Simulation summary

Compound, Space group, Case, Method, Remark, Result, experiment
mercury indium selenide (Hg₂In₂Se₅), C2, -, r²SCAN+rVV10, -, net magnetic moment 0.0 μB/atom, -
CuPtO2, Pmna, -, r²SCAN+U, -, volume 12 Å³/atom, -
MnBeB3, P21/m, "(110) surface, no spin", DFT-r2SCAN, -, work function 4.8 eV, -
LiTaCoIn, F-43m, -, DFT-r2SCAN, -, density 10.54 g/cm³; cohesive energy 4.24 eV/atom, -
magnesium nitride (Mg₃N₂), C2/m, temperature: 300, "Boltzmann equation in PET-MAD, on a structure that the potential relaxed and DFT didn't", -, "mean lattice thermal conductivity at 300 K by the Boltzmann equation in a learned potential 5.83 W/(m K); lattice thermal conductivity in its best direction at 300 K by the Boltzmann equation in a learned potential 6.33 W/(m K); lattice thermal conductivity in its worst direction at 300 K by the Boltzmann equation in a learned potential 5.22 W/(m K); ratio of the best direction's lattice thermal conductivity to the worst's at 300 K by the Boltzmann equation in a learned potential 1.21; mean lattice thermal conductivity with one isotope of each element at 300 K by the Boltzmann equation in a learned potential 5.90 W/(m K); mean width of the phonons, as a share of their frequency, at 300 K by the Boltzmann equation in a learned potential 2.66 %", -
HgZn2, Cmcm, (110) surface, r²SCAN+rVV10, perhaps lowered by a distortion, surface energy 0.8 J/m2, -
YbBe2P2, P-3m1, (0001) surface, r²SCAN+rVV10, -, surface energy 0.8 J/m2, -
BeSiSb₂, I4̄2d, carriers: holes, "PBEsol, with the gap widened to HSE06's", -, electronic permittivity with the gap widened to HSE06's 12.1; static permittivity with the gap widened to HSE06's 12.5, -
orthorhombic MgGeN2, Pna21, -, DFT-r2SCAN, -, density 4.42 g/cm³; energy above competing phases -255 meV/atom; cohesive energy 4.53 eV/atom, "density = 4.41 g/cm³ (X-ray density, X-ray powder diffraction)"
NaSbO₂, Cc, -, r²SCAN+rVV10, -, density 4.83 g/cm³; energy above competing phases 52 meV/atom; cohesive energy 4.02 eV/atom, -
K3Mo2O7, I4/mmm, -, r²SCAN+rVV10, -, volume 13 Å³/atom, -
Ti₃Mg₂C₂O₃, R3̄m, -, DFT-r2SCAN, -, bulk modulus 208 GPa, -